Calculated properties

Compound & Space group & System & Functional & Remark & Result \\
\hline
α-quartz SiO$_2$ & P3$_2$21 & $\mathrm{Zr_{Si}}$–$\mathrm{O_{i}}$ center, M$_{tot}$ = 1 μ_B at q = -1, M$_{tot}$ = 0 μ_B at q = -2, metastable state at q = -2 & DD-r2SCAN & - & (2-/-) thermodynamic transition level above the valence band edge 6.13 eV; (2-/-) thermodynamic transition level below the conduction band edge 4.45 eV \\
VN & P$\bar{6}$m2 & $\mathrm{Mn_{V}}$ & DFT (r2SCAN) & not checked against measurements & dissolution energy of Mn with elemental bulk Mn and V as reference states 2.32 eV \\
surface reaction IrH(PF$_3$)$_4$_ads → Ir(PF$_3$)$_4$_ads + H_ads on Ir(111) with 5.0 × 10¹⁴ cm⁻² of preadsorbed O & - & slab cell with a surface area of 1.61 nm² & RPBE//rev-vdW-DF2 & a pose with a barely broken bond is lower; an adsorbed state may be short-lived; the saddle is mainly another motion than the bond's breaking; the top lies below the separated reactants or products & reverse activation energy relative to the separately adsorbed products -0.50 eV \\
the product complex of the gas-phase protolysis SiF4 + CH3C(O)OH → SiF3OC(CH3)(O) + HF & - & singlet & ωB97X-D3(BJ) & - & Si–F distance (bond broken in the reaction) 5.47 Å; Mayer bond order of the reaction's scissile Si–F bond 0.00; H–O distance (bond broken in the reaction) 1.71 Å; Mayer bond order of the reaction's scissile H–O bond 0.08; Si–O separation for the bond created by the reaction 1.65 Å; Mayer bond index of the Si-O bond that the reaction creates 1.15 \\
gaseous NI3 & - & name: nitrogen triiodide & binary-encounter-Bethe (BEB) theory on G0W0 levels//ωB97X-D3(BJ) & not checked against measurements & electron energy at the ionization cross section maximum 56 eV \\
the aqueous cleavage of the Si-N bond of Si(NHSiH3)2F-NHSiH3 (a cluster model of silicon nitride) by HF with H3PO4 & - & 3 further explicit waters, etchant at 1 mol/L, its parts already together, associative path & r2SCAN-D4/SMD//B3LYP-D4 & this method missed its lab check; no saddle was found, so a constrained structure stands in for it & free energy of the Si–F bond-forming transition state TS1 relative to the isolated reactants at 25 °C 32.4 kJ mol⁻¹ \\
a Zn vacancy near the interface of amorphous HfO2 on amorphous InGaZn4O7 & - & 2.2 Å into the amorphous InGaZn4O7 from interface 1 & TASK & one site in one model; a metastable level in HSE06; the glass itself may hold the carrier; the defect moves or rebonds away from this site; includes a wider rearrangement of the stack; the same calculation in HSE06 missed its lab check & (+1/0) charge transition level above the VBM of amorphous InGaZn$_4$O$_7$ 0.64 eV \\
protolytic elimination of CH$_3$CHCH$_2$ from Rh(CH$_2$CHCH$_2$)$_3$ + PH$_3$ to form Rh(CH$_2$CHCH$_2$)$_2$(PH$_2$) in the gas phase & - & - & ωB97X-D3(BJ) & - & R_Rh–C (reacting bond in reactant 1) 2.13 Å; Mayer bond order of the first reactant's reacting rhodium–carbon bond 1.77; Rh Hirshfeld charge (first reactant) 0.39 e; length of the reacting H–P bond in the second reactant 1.42 Å; MBO of the reacting H–P bond in reactant 2 0.98 \\
α-SnO & - & $\mathrm{N_{O}}$–$\mathrm{V_{O}}$ center, charge -1, atom: O with 4 Sn at 2.17 to 2.32 Å and 1 N at 2.78 Å, 2.8 Å from the defect & HSE06 ΔSCF on r2SCAN geometries & such values missed their lab check & O 1s core-level shift relative to the perfect crystal -0.32 eV \\
single Ta adatom at an A step (with a square microfacet) of Pd(111) & - & - & DFT (PBEsol) & the same calculation in r2SCAN+rVV10 missed its lab check on metal adatoms; one such structure, met by chance & adsorption energy vs. the gas-phase atom in the incorporated or restructured geometry -10.853 eV \\
TaN & P$\bar{6}$2m & O diffusing interstitially, kick-out of N by O, fastest direction, within the (001) plane & PBEsol + harmonic transition-state theory on rescaled r2SCAN geometries and vibrations & not checked against measurements; a lower path may have been missed & base-10 logarithm of the diffusivity D (m²/s) at 100 °C -69.3; base-10 logarithm of the diffusivity D (m²/s) at 400 °C -40.6; base-10 logarithm of the diffusivity D (m²/s) at 800 °C -27.4; effective activation energy of diffusivity, −k$_B$ d(ln D)/d(1/T), at 400 °C 4.77 eV; log₁₀ of the diffusivity prefactor in m²/s at 400 °C -5.0 \\
theta-Al2O3 & C2/m & Mg on Al's site next to N on O's site, charge +1, spin 1/2, on the O site with 3 Al at a mean 1.83 Å and the Al site with 6 O at a mean 1.93 Å, about C1 symmetry, nucleus: O with 1 N at 1.38 Å and 2 Al at 1.86 to 2.23 Å, 1.38 Å from the atom with the most spin & r2SCAN on HSE06 geometries & in a test radical the isotropic part was over 25% off the all-electron value & Fermi contact hyperfine coupling a$_{iso}$ of ¹⁷O -34.4 MHz; ¹⁷O anisotropic hfi parameter (A∥ − a)/2 -35.1 MHz \\
H adsorbed on clean GaN(10$\bar{1}$0), coverage 2.0 nm⁻² & - & reaction 1/2 H2(g) → H(surface), 0.99 nm² slab cell & rev-vdW-DF2//r2SCAN+rVV10 & not checked against measurements & coverage-averaged reaction energy, 0 → this coverage -0.86 eV \\
Ge(100)-(2×1) with every dimer capped by one OH and one H, the OH groups aligned on one side of the row & - & N atom (in N2, which has no bond to the surface; bonded to N; accepting an H bond from O; one of 2 alike) of reacted N2O (split into N2 (with no bond to the surface) and O (on Ge)), coverage 0.78 × 10¹⁴ cm⁻² & r2SCAN ΔSCF on r2SCAN+rVV10 geometries & other products may be lower; less sure, as electrons probably drifted into a level that the hole pulls down; a charge-transfer final state, so the main line may lie higher & N 1s BE (vs. E$_{vac}$ of the adsorbate-free surface, one-point calibration to experiment) 406.15 eV \\
Ca,Nb-codoped polar orthorhombic ZrO$_2$ (Pca2₁) with 6.25% Ca and 12.5% Nb on the cation sites & - & no applied stress, one SQS realization with cell contents Zr$_{26}$Nb$_4$Ca$_2$O$_{64}$ & DFT (PBEsol) & - & mean strain-clamped static permittivity, electronic plus ionic 29.5; ε$_{11}$^S (static, a = long axis) 24.2; clamped static relative permittivity along b 34.3; static dielectric tensor component ε$_{33}$ at fixed strain, with 3 along the polar axis c 30.0 \\
InF3(01-12) & - & reaction In(N2H4)* + N2H4(g) → In(N2H4)2* at a top In atom (originally bonded to 6 F), 1.17 nm² cell & ωB97M-V//r2SCAN+rVV10 & not checked against measurements; a state may be metastable & ΔE$_{rxn}$ for the ligand-uptake step -1.35 eV \\
NbAl$_3$ & I4/mmm & D0_22, constant P = 4 GPa, tension ∥ [001], other stress components relaxed, stress and strain relative to the hydrostatically compressed cell & DFT (r2SCAN) & - & true tensile stress at 1% strain 2.96 GPa; true tensile stress at 2.5% strain 7.20 GPa; true tensile stress at 5% strain 13.7 GPa; true tensile stress at 7.5% strain 19.4 GPa; true tensile stress at 10% strain 24.3 GPa; true tensile stress at 12.5% strain 28.3 GPa \\
atomic N adsorbed on fluorinated rutile GeO2(110), with 5.6 terminal F and 5.6 bridging F per nm² & - & coverage 0.93 per nm² & HSE06-D3//r2SCAN+rVV10 & not checked against measurements; depends on the slab's thickness; at best metastable, as a reacted form is lower in r2SCAN+rVV10 & E$_{ad}$ (negative values indicate attraction to the surface) -0.07 eV; adsorption energy relative to ½ N$_2$ 4.83 eV \\
RuTi & Pm$\bar{3}$m & Ga diffusion via vacancies, substitutional on the Ti site, paired with V_Ti & RPBE on r2SCAN geometries & not checked against measurements; an upper bound; activation energies built on it missed their lab check & activation energy for migration in three dimensions 2.47 eV; highest saddle-point energy for solute jumps, relative to the most stable solute–vacancy pair 1.78 eV \\
InAlP2 (P-4m2) with Zn on 6.25% of the Al sites (6.8×10²⁰ cm⁻³) & - & ordered alloy, periodic array of neutral dopants, at the undoped r2SCAN lattice, no spin-orbit coupling & HSE06 on r2SCAN geometries & not checked against measurements & height of the valence-band maximum (VBM) above the Fermi energy 0.215 eV; energy difference between the conduction band edge and the Fermi level (E$_c$ − E$_F$) 2.435 eV \\
the second transition state in the aqueous cleavage of the Sn-O bond of Sn(OH)3-OIn(OH)2(H2O) (a cluster model of an oxide of In, Ga, Zn or Sn, such as IGZO or ITO) by HCl & - & 3 further explicit waters, etchant at 1 mol/L, its parts already together, a path on which the metal first binds the new group; at this point: Sn-O breaks & B3LYP-D4/C-PCM & - & imaginary frequency magnitude 86 cm-1 \\
amorphous In-Zn oxide (In:Zn = 2:1) & - & In atom (bonded to 6 O at 2.12 to 2.30 Å), defect-free, quenched sample 3 & HSE06 on r2SCAN geometries & such values missed their lab check, which had only other elements; a learned potential made the glass; the sign means little, as η is near 1 & QCC C_Q for In-115 168 MHz \\
clean β-Ga$_2$O$_3$(010) slab & - & ordered monolayer of the sulfonic acid C4H10O3S (R-SO3H → RSO3* + H*, R = butyl, H* on a surface anion) & rev-vdW-DF2 & this kind of calculation missed its lab check & optimal packing density among 1.46, 2.91 and 4.37 (lowest energy per molecule) 1.46 molecules/nm² \\
reaction Ru(CH2CHCHCH2)(PhEt)* → Ru(cyclo[C(CHCH3)CHCHCHCHCH])(CH2CHCHCH2)* + H* on Ru(0001) precovered with 3.8 NH per nm² & - & 1.59 nm² cell, PhEt: ethylbenzene & r2SCAN+rVV10//rev-vdW-DF2 & the same calculation in rev-vdW-DF2 missed its lab check on clean surfaces' barriers; a bond is so stretched that an adsorbate may be little more than its pieces & activation energy from the adsorbed reactant 0.30 eV \\